DFT results

LDA predicts that a sheet of GeCrTe3 (R-3) (2 layers) has a mean electron effective mass of 0.70 m_e.
PBEsol predicts that a (11-20) thin film of CdS (cadmium monosulfide) (about 8 Å thick, with selenium in place of the outermost sulfur) has a mean distance to the nearest neighbour of 2.516 Å, a height between the outermost atoms of 6.837 Å and a distance from a replaced site to the nearest atom of the rest of the film of 2.556 Å.
r2SCAN gives AlTaO4 (P2/c) a shortest distance between two atoms of 1.888 Å.
As measured, SnSe2 (P-3m1) has an electron affinity of 5.18 eV (n-type). PBE+D3(BJ) predicts that a 2D form of CdI2-type stannic selenide (N = 4 layers) has an electron affinity of 5.27 eV.
HSE06 predicts that HgZn5SeTe5 (P3m1) has a theoretical widest gap near the Fermi level of 0.941 eV and a theoretical gap between filled and empty levels of 0.941 eV.
LDA gives neutral Cu_i in ordered Ge2.5Si0.5N4 (Pm) (supercell size: 28 atoms, reference: pure elements) (remark: doubtful: it includes the strain energy of another functional's geometry) a formation energy of 3.27 eV.
PBE predicts that neutral V_F in LiPF6 (lithium hexafluorophosphate) (R-3) (biaxially strained by +3% in the (0001) plane (ordered-cell indices), supercell of 32 atoms) has a theoretical widest gap near the Fermi level of 3.385 eV and a theoretical gap between filled and empty levels of 1.808 eV.
LDA gives a neutral In vacancy (site 5 of 5) in In5P2As2Sb (Cm) (30-atom cell) (remark: doubtful: the moment doesn't fit the electron count, so bands are partly filled on this k-mesh) a net spin moment of the cell of 0.555 μB and a largest spin moment on one atom of 0.073 μB.